First-principles data

C5H5ClIAs (P21/m), at 3 GPa / HSE06+D3(BJ) / computed band gap: 3.0 eV